BaSr2Ta3O9 (P4/mmm) (on the lattice of BaSr2Ru3O9) was studied in DFT (PBE) (remark: doubtful), where its density of states within about 0.4 eV of the Fermi energy equals 0.213 states/eV per atom.